Simulation summary

crystal	space group	method	absorptive part of the interband relative permittivity at 3 eV	absorptive part of the interband relative permittivity at 5 eV
Cu₂Ca₂Ge₃	Cmcm	r2SCAN meta-GGA	16	7.8